With DFT-r2SCAN, we obtain for a Co interstitial in Pd2Si (space group P-62m, no. 189) (remark: not checked against measurements) a Co defect formation energy (reference: elemental bulk Co) of 0.80 eV.
Calculations on gaseous GeH3(NHtBu) (name: (tert-butylamino)germane) with binary-encounter-Bethe (BEB) theory on G0W0 levels//ωB97X-D3(BJ) (remark: not checked against measurements) yield a Maxwellian electron-impact ionization rate coefficient at T_e = 2 eV of 4.3e-16 m³/s, a Maxwellian electron-impact ionization rate coefficient at T_e = 3 eV of 3.6e-15 m³/s, a Maxwellian electron-impact ionization rate coefficient at T_e = 5 eV of 2.5e-14 m³/s and a Maxwellian electron-impact ionization rate coefficient at T_e = 10 eV of 1.3e-13 m³/s.
With optB88-vdW//rev-vdW-DF2, we obtain for the decomposition of adsorbed Al(N(CH3)2)F2 to surface-bound Al(N(CH3)2)F and one F adatom on the Al-terminated (10-11) surface of Ni2Al3 (remark: the same calculation in rev-vdW-DF2 missed its lab check) an activation energy from the adsorbed reactant of 0.56 eV and an E_a,app (from the gas-phase reactant) of -2.45 eV.
With RPBE//r²SCAN+rVV10, we obtain for the ligand transfer F* + AlCl(CH3)2 → CH3* + AlFCl(CH3), which hands CH3 to the added Ga atom (originally bonded to 6 F) on (01-12) GaF3 with one additional GaF3 unit (2.01 nm² slab cell) (remark: not checked against measurements) an energy of the deepest minimum found relative to the separated reactants of -3.02 eV and a reaction energy from the most strongly bound state found to the separated products of 1.50 eV.
Calculations on Zr migration by the vacancy mechanism in HfN (space group Fm-3m) (on Hf's site, paired with a vacancy of Hf) with PBEsol on r²SCAN geometries (remark: not checked against measurements) yield an E_b(solute–vacancy), with E_b > 0 for attraction of -0.01 eV.
With DFT-r2SCAN, we obtain for an O atom (bonded to 1 In, 1 Ga and 1 Zn; 3.60 Å from the defect) at an O vacancy with one H 3.2 Å away (charge -1; as H on metal; the missing O was bonded to 1 In, 1 Ga and 2 Zn; the metals nearest to the vacant site are Ga at 1.5 Å, In at 1.9 Å, Zn at 2.2 Å, In at 3.0 Å and In at 3.6 Å) in amorphous In-Ga-Zn oxide (In:Ga:Zn = 2:1:2) (remark: such values missed their lab check; a learned potential made the glass; metals trap two of the electrons, and in HSE06 such forms are almost never as stable as charge +1) a ¹⁷O NMR quadrupolar coupling parameter C_Q of 4.78 MHz and an electric field gradient asymmetry parameter of 0.85.
Calculations on wurtzite GaN co-doped with Mg (37.5% of cation sites) and W (12.5% of cation sites) (cell relaxed to zero stress, single Ga24Mg18W6N48 SQS, lowest-energy polarization inversion path found with no imposed uniformity, 48 f.u.) with DFT (LDA) (remark: not checked against measurements) yield a polarization switching barrier of 60.8 meV per formula unit.
Calculations on a surface O atom (bonded to 2 Si, and to Mg of the adsorbate; 1.7 Å below the adsorbate-free surface's top heavy atom) beside the adsorbed product of the step O-Mg(C5H5)* + O3 → O-Mg(C5H5O3)* (earlier: MgCp2 binds at O-H and loses Cp as CpH) on OH-terminated α-cristobalite SiO2(101) bearing 4.9 single Si–OH groups per square nanometer (coverage = 0.61/nm2) with r²SCAN ΔSCF on r²SCAN+rVV10 geometries (remark: its lab check passed, but had no case like this; the product may have lower forms) yield a BE(O 1s) relative to E_vac of the surface prior to adsorption (single-line experimental calibration) of 538.58 eV, an oxygen 1s core-electron binding energy shift (ΔCEBE) from the same level in the substrate of 0.60 eV, an initial-state term of ΔE_B(O 1s) relative to the substrate line of 0.77 eV and an O 1s final-state shift vs. the substrate line of -0.17 eV.
Calculations on an ordered monolayer of the carboxylic acid C11H5F17O2 (R-COOH → RCOO* + ½ H2, R = 1H,1H,2H,2H-perfluorodecyl) on bare RuAl(110) with r²SCAN+rVV10 on rev-vdW-DF2 geometries (remark: not checked against measurements; r2SCAN+rVV10's magnetism here may be an artefact; a small difference, which magnifies errors) yield a reaction energy ΔE_r per molecule inserted into the monolayer (from 2.28 to 2.66 molecules/nm², negative if downhill) of -3.1 eV and a reaction energy ΔE_r per molecule inserted into the monolayer (from 2.66 to 3.19 molecules/nm², negative if downhill) of -1.7 eV.
With CCSD(T) with measured sublimation enthalpies, we obtain for the reaction 3 WOF4(g) + 1/2 chd(g) → W(s) + 2 WF6(g) + 3 CO(g) + 2 H2(g) (chd: 1,3-cyclohexadiene) an enthalpy of reaction at 298 K of 4.39 eV.
Calculations on an O atom (bonded to 3 In and 1 Ga; 3.45 Å from the defect) at an O vacancy (charge 0; the missing O was bonded to 3 In and 2 Zn; nearest metals In at 1.5 Å, In at 2.3 Å, In at 2.4 Å, Zn at 2.4 Å and Zn at 2.5 Å) in amorphous In-Ga-Zn oxide (In:Ga:Zn = 4:1:1) with LAK on r²SCAN geometries (remark: such values missed their lab check; a learned potential made the glass) yield a ¹⁷O NMR quadrupolar coupling parameter C_Q of -1.44 MHz.
With DFT-HSE06, we obtain for Ge replacing In near the interface of an amorphous HfO2 layer on amorphous In3GaZn2O8 (site in the amorphous In3GaZn2O8 film, 0.7 Å off interface 2, CN = 6 (O)) (remark: one site in one model; one charge is only metastable; this method missed its lab check) a trap energy E_T − E_V for the +1/-1 transition, with respect to the a-HfO2 valence band of 3.27 eV and an E_CBM(a-HfO2) − ε(+1/-1) of 2.29 eV.
Calculations on the gas-phase oxidative addition Pt(CH3)2(cod) + H2S → PtH(CH3)2(cod)(SH) (cod: 1,5-cyclooctadiene) with PW6B95-D3(BJ)//ωB97X-D3(BJ) (remark: the same calculation in ωB97M-V missed its lab check on activation energies; part of the path wasn't followed, so the barrier may be higher) yield an enthalpy barrier at 298 K with respect to the free reactants on the singlet potential energy surface of 85.5 kJ/mol.
With DFT-PBEsol, we obtain for layered hexagonal (held flat) AlN with Ca on 8.33% of the cation sites and Hf on 8.33% of the cation sites (clamped to the wurtzite phase's (0001) plane at 0% biaxial strain, one quasi-random Al40Ca4Hf4N48 cell) (remark: not checked against measurements) an energy relative to the wurtzite film of 322.0 meV per formula unit.
With DFT-r2SCAN, we obtain for zinc blende AlN doped with 4.17% Nd on the cation sites (fully relaxed, single Al46Nd2N48 SQS) (remark: not checked against measurements) an a-axis lattice parameter of 4.416 Å.
With DFT-HSE06, we obtain for HfO2:(Si,Ti) in the polar Pca2₁ phase, on 6.25% and 6.25% of cation sites respectively (fully relaxed, single Hf28Si2Ti2O64 SQS) (remark: the polar phase is strongly distorted; the cell is held, and may deform if free) an average clamped static dielectric constant of 32.1, a static k value along the long a-axis at fixed strain of 18.6, a clamped static relative permittivity along b of 30.1 and an ε_33^S (static, polar axis c) of 47.6.
With DFT-r2SCAN, we obtain for bulk AlN (P63mc) in which tin occupies 2.78% of the aluminum positions (impurity density 1.3×10²¹ cm⁻³) (periodic dopants in the neutral charge state, lattice vectors of the r2SCAN-relaxed undoped host, spin-orbit effects omitted) (remark: not checked against measurements; the conduction band edge is ill-defined) an energy shift of the lowest minority-spin split CBM level relative to the undoped host of -0.690 eV, a share of the minority-spin CBM spectral weight carried by the lowest split level of 54 %, a minority-spin CB edge shift (doped − undoped), second-lowest split level of 0.469 eV and a spectral weight of the next-to-lowest minority-spin level formed by the splitting of the bottom of the conduction band of 44 %.
With r²SCAN+rVV10//rev-vdW-DF2, we obtain for the reaction MoBr4* + Si* → MoBr3* + SiBr* on Si-terminated Mo3Si(110) precovered with 8.9 Si per nm² (1.35 nm² cell) (remark: the same calculation in rev-vdW-DF2 missed its lab check on clean surfaces' barriers; an adsorbed state may be short-lived; only an estimate, as no saddle converged) an activation barrier with respect to the separately adsorbed reactants of 0.95 eV.
With r²SCAN ΔSCF on r²SCAN+rVV10 geometries, we obtain for a surface Hf atom (bonded to 5 O, and to F of the adsorbate; 4.0 Å below the adsorbate-free surface's top heavy atom) beside reacted XeF2 (split into Xe (with no bond to the surface) and 2 × F (on Hf)) on amorphous HfO2 bearing 6.7 fluorine atoms per square nanometer (coverage = 0.84/nm2) (remark: its lab check passed, but had no case like this; one small patch, and a learned potential made the glass; the surface is metastable, as it has a lower form; its calibration, in a metal, may not carry over; other products may be lower; less sure for a transition metal in a compound) a BE(Hf 4f7/2) relative to E_vac of the surface prior to adsorption (single-line experimental calibration) of 22.30 eV.
Calculations on gaseous HfS (name: hafnium monosulfide) with binary-encounter-Bethe (BEB) theory on G0W0 levels//ωB97X-D3(BJ) (remark: not checked against measurements) yield an electron-impact total ionization cross section (TICS) at 50 eV of 10.8 Å², an electron-impact total ionization cross section (TICS) at 70 eV of 10.4 Å², an electron-impact total ionization cross section (TICS) at 100 eV of 9.46 Å², an electron-impact total ionization cross section (TICS) at 200 eV of 6.88 Å², an electron-impact total ionization cross section (TICS) at 500 eV of 3.80 Å² and an electron-impact total ionization cross section (TICS) at 1000 eV of 2.25 Å².
With PBEsol on HSE06 geometries, we obtain for a N-for-O substitution complexed with an Al-for-Hf substitution in ordered Hf0.5Zr0.5O2 (space group Pc, no. 7) (polar orthorhombic, layer-by-layer Hf/Zr ordering on (001), defect charge -1, total spin 1/2, O site (nearest neighbors: 2 Hf + 1 Zr, avg. 2.11 Å), defect point group ≈ C1) (remark: this charge is never the stable one) a summed spin population Σρ(Al) of 0.00 electrons, a summed spin population Σρ(Hf) of 0.00 electrons, a summed spin population Σρ(N) of 0.80 electrons, a summed spin population Σρ(O) of 0.21 electrons and a summed spin population Σρ(Zr) of 0.00 electrons.
Calculations on a surface Al atom (bonded to 5 O; 2.4 Å below the adsorbate-free surface's top heavy atom) beside reacted BCl3 (split into BCl2 (on Al and O) and Cl (on Al)) on bare amorphous Al2O3 (coverage 0.90 per nm²) with PBEsol ΔSCF on r²SCAN+rVV10 geometries (remark: its lab check passed, but had no case like this; one small patch, and a learned potential made the glass; its calibration, in a metal, may not carry over; other products may be lower) yield a BE(Al 2p3/2) relative to E_vac of the surface prior to adsorption (single-line experimental calibration) of 79.83 eV.
With r²SCAN+rVV10//rev-vdW-DF2, we obtain for the reaction CoCp(CO)2* → CoCp(CO)* + CO* on Co/Si-terminated CoSi(100) precovered with 5.1 I per nm² (slab cell with a surface area of 1.56 nm²) (remark: the same calculation in rev-vdW-DF2 missed its lab check on clean surfaces' barriers; the energy of spin polarization is rev-vdW-DF2's; the slab's lower magnetic state isn't used) an activation energy from the adsorbed reactant of 0.61 eV, an E_a,app (from the gas-phase reactant) of -0.05 eV and a transition-state destabilization relative to the clean surface, both energies referenced to the gas (positive = less stable) of 2.12 eV.
Calculations on a P-for-Al substitution in ordered AlSb0.5As0.5 (space group P-4m2, no. 115) (ordered alloy) with r²SCAN+rVV10 yield an unpaired-electron count n_unp at a net charge of +2 of 0.0, an unpaired-electron count n_unp at a net charge of +1 of 1, an unpaired-electron count n_unp at a net charge of 0 of 0.0 and a local magnetic moment on the P atom in charge state +1, within its PAW sphere of 0.09 μB.
With LAK on r²SCAN geometries, we obtain for an O atom (bonded to 1 In and 2 Ga; 3.72 Å from the defect) at interstitial H (charge -1; as a hydroxyl; nearest metals Ga at 2.3 Å, In at 2.7 Å, In at 2.8 Å, In at 3.1 Å and Ga at 3.2 Å) in amorphous In-Ga-Zn oxide (In:Ga:Zn = 2:3:1) (remark: such values missed their lab check; a learned potential made the glass; it may ionize in a larger cell; metals trap two of the electrons, and in HSE06 such forms are almost never as stable as charge +1) a ¹⁷O NMR quadrupolar coupling parameter C_Q of 3.73 MHz.
With optB88-vdW on rev-vdW-DF2 geometries, we obtain for an ordered monolayer of the carboxylic acid C11H5F17O2 (R-COOH → RCOO* + H*, R = 1H,1H,2H,2H-perfluorodecyl, H* on a surface anion) on bare hexagonal La2O3(0001) (3.74 molecules per nm², 2 per cell) (remark: not checked against measurements; includes a rearrangement of the surface) an average reaction energy per adsorbate (uncoated surface and gas as reference, negative = favourable) of -3.22 eV.
With r²SCAN on r²SCAN+rVV10 geometries, we obtain for a surface O atom (bonded to H and Zr, and to Hf of the adsorbate; 0.1 Å below the adsorbate-free surface's top heavy atom; one of 2 alike) beside the adsorbed product of the step O-H* + Hf(NEtMe)4 → O-Hf(NEtMe)3* + HNEtMe on hydroxylated monoclinic ZrO2(-111), with 2.3 terminal OH, 2.3 bridging OH and 2.3 H2O per nm² (coverage 0.75 per nm²) (remark: the product may have lower forms) a ground-state QTAIM charge of O of -1.33 e, an atoms-in-molecules (AIM) charge on O with the core vacancy present and its charge counted of -0.83 e and an initial-state ΔBE(O 1s) range across like atoms (max − min) of 0.33 eV.
Calculations on a vanadium-for-Si substitution complexed with an Al-for-Si substitution in 4H-SiC (most favourable atomic arrangement for each defect charge) with DFT-HSE06 (remark: not checked against measurements) yield an Ω_rel at q = 0 of 5.3 Å3, a strain derivative of the formation energy in charge state 0 under tensile biaxial strain in the (001) plane of -175 meV/%, a strain derivative of the defect formation energy for uniaxial stress along [100] (tensile strain positive), charge state 0, minimum over defect orientations of -74 meV/% and a strain derivative of the defect formation energy for uniaxial stress along [100] (tensile strain positive), charge state 0, maximum over defect orientations of -66 meV/%.
With ωB97M-V//r²SCAN+rVV10, we obtain for the etch reaction SrF2(s) + 2 PEt3(g) → SrF2(PEt3)2(g) of bulk SrF2 (space group Fm-3m) (remark: only r2SCAN+rVV10 has a lab check's verdict) a ΔE_rxn per atom removed (overall reaction) of 3.07 eV.
Calculations on Al(dmap)I adsorbed on Al-terminated NiAl(100) (dmap: 1-dimethylamino-2-propoxide) with RPBE//rev-vdW-DF2 (remark: the same calculation in rev-vdW-DF2 missed its lab check; some starts fell apart, so it may be short-lived) yield a ΔE_form vs. solid Al and gaseous CH4, H2O, NH3, HI, H2 of 2.52 eV.
Calculations on a Co-for-Si substitution in sinoite (Si2N2O) (total spin moment of 4 μB in the -1 charge state and 3 μB in the -2 charge state) with HISS yield a configuration-coordinate difference ΔQ between the q = -1 and q = -2 equilibrium geometries of 1.29 amu^½ Å and a largest atom displacement on changing charge state, -1/-2 of 0.17 Å.
With DFT-HSE06, we obtain for a Na-for-Mg substitution complexed with a Na-for-Mg substitution in MgO (charge -1, spin 1/2, about C2v symmetry, nucleus: Mg with 6 O at 2.07 to 2.19 Å, 2.19 Å from the atom with the most spin, mean of 2 alike) (remark: HSE06, which gave the structure, may spread the hole too far; the isotropic part lacks core polarization) an isotropic part of the ²⁵Mg hyperfine tensor of 1.80 MHz and a ²⁵Mg axial hyperfine parameter b (A∥ = a + 2b) of -0.23 MHz.